Computed values

tetragonal ordered TiIn0.5Al0.5 (#123) by DFT-PBEsol => DOS near EF (about ±0.4 eV) 0.825 states/eV per atom, G_VRH 63.12 GPa, polycrystalline Young's modulus (Hill) 160.0 GPa, elastic tensor component C11 203.7 GPa, elastic tensor component C12 67.80 GPa, elastic tensor component C13 76.68 GPa
Ca2Zn7Al (P-4m2), Sc substituting for Ca, 1 in 8 by DFT-PBEsol => DOS near EF (about ±0.4 eV) 0.437 states/eV per atom
cubic Cs2KMoCl6 (#225) by MACE-MPA-0+D3(BJ) (machine-learned potential) => V/N 31.7 Å³/atom
tetragonal TaRh2Ni (#139), (100) face, 5.8 Å thick film by AM05 => workfunction 4.26 eV
Pd6AlSn2 (P-62m), (10-10) surface, 12.1 Å film by DFT-r2SCAN => surface energy γ 1.28 J m-2
monoclinic SrMg3SnN4 (#8), neutral missing nitrogen atom (site 4 of 4), 27-atom supercell, elemental reference states by MS0 (remark: doubtful: it includes the strain energy of another functional's geometry) => defect formation energy 2.55 eV
MnAsSe, (001)-oriented film, around 8 Å in thickness, indices relative to the ordered structure's axes, outermost As exchanged for Sb by DFT-PBEsol => DOS near EF (about ±0.2 eV) 0.465 states/eV per atom, spin polarization around the Fermi energy 8.04 %, largest on-site spin moment 2.973 μ_B
Zr2NbTe6 (C2/m), sheet, 1 layer by vdW-DF2 => workfunction 5.12 eV
Sc6GeS5 (C2/m) by SevenNet-0 (machine-learned potential) => V/N 18.4 Å³/atom
orthorhombic Mn2Ga2AlIn (#38) by MACE-MPA-0 (machine-learned potential) => θD from the mean sound velocity 363.3 K
tetragonal TaMo2CrN2 (#99), neutral tantalum antisite on the chromium site, 24-site supercell by r2SCAN+rVV10 => DOS near EF (about ±0.4 eV) 0.336 states/eV per atom, spin polarization around the Fermi energy 16.39 %, net spin magnetic moment per cell 6.311 μ_B, largest on-site spin moment 2.528 μ_B
BaAg2InSe4 (I-42m) by PET-MAD-S 1.6 (machine-learned potential) => E_f -0.90 eV atom⁻¹
Mg3CdZnS3Se2 (Cm) by PET-OMAD-S (machine-learned potential) => transverse sound velocity vt of the polycrystalline aggregate 2.225 km/s, θD from the mean sound velocity 260.0 K
orthorhombic Y3AlN (#63), (110) face, 6.8 Å thick film by DFT-HSE06 => workfunction 2.49 eV
rhombohedral MgAg3Ga3 (#148), (10-11) face, 12.2 Å thick film by OFR2 (remark: doubtful: it includes the strain energy of another functional's geometry) => surface energy γ 0.84 J m-2
rhombohedral BaCaCuAl (#160), neutral calcium antisite on the barium site, 28-site supercell by TM => DOS near EF (about ±0.4 eV) 0.907 states/eV per atom
cubic Ba2LaRhO6 (#225) by r2SCAN+D3(BJ) => DOS near EF (about ±0.2 eV) 0.385 states/eV per atom, spin polarization around the Fermi energy -100 %, largest on-site spin moment 1.060 μ_B
trigonal AlGeP (#156), (11-20) face, 7.8 Å thick film by HSEsol => CBM depth below vacuum 4.44 eV
monoclinic Ni6AuZn5 (#10), neutral gold antisite on the nickel site (next to 2 Au, 4 Ni and 6 Zn), 24-site supercell by DFT-r2SCAN => DOS near EF (about ±0.4 eV) 0.376 states/eV per atom
orthorhombic Be4ZnCd3S2Te6 (#42) by MACE-MPA-0 (machine-learned potential) => B0 52 GPa
InGaS2 (P63mc), sheet, 3 layers by rev-vdW-DF2 => cleaving energy 0.27 J m-2
tetragonal Nb7Ru (#139), neutral missing niobium atom (site 3 of 3), 32-atom supercell, Nb-rich conditions by DFT-r2SCAN => defect formation energy 3.47 eV
monoclinic SnBiSe3 (#11), (010) face, 6.0 Å thick film by r2SCAN+D3(BJ)+SOC => DOS near EF (about ±0.2 eV) 0.332 states/eV per atom
monoclinic In2Al3P3As2 (#8) by SevenNet-l3i5 (machine-learned potential) => B0 64 GPa
tetragonal CaMgGe (#129) by DFT-r2SCAN => computed direct band gap 0.391 eV
tetragonal Fe2Ga8AlIn (#87) by DFT-r2SCAN => DOS near EF (about ±0.4 eV) 0.384 states/eV per atom, spin polarization around the Fermi energy -31.13 %, largest on-site spin moment 1.943 μ_B
tetragonal Nb5Ir4Zn (#123) by DFT-PBEsol => DOS near EF (about ±0.4 eV) 0.793 states/eV per atom
orthorhombic Hf4PdCu (#65), substitutional zinc on the copper site, on 1 of 6 sublattice sites by DFT-HSE06 => DOS near EF (about ±0.4 eV) 0.471 states/eV per atom
tetragonal Sc5P4Se (#87) by PET-OMat-S (machine-learned potential) => V/N 19.1 Å³/atom
tetragonal FeRhNi6 (#123) by DFT-r2SCAN => DOS near EF (about ±0.4 eV) 0.971 states/eV per atom, spin polarization around the Fermi energy -68.02 %, largest on-site spin moment 3.205 μ_B
ScHf3Pt2, (110)-oriented film, around 8 Å in thickness, indices relative to the ordered structure's axes, outermost Sc exchanged for Y by mBEEF => workfunction 3.12 eV
monoclinic RbKAuSb (#11), neutral missing rubidium atom, 32-site supercell by MS-PBEl => net spin magnetic moment per cell 0.998 μ_B, largest on-site spin moment 0.066 μ_B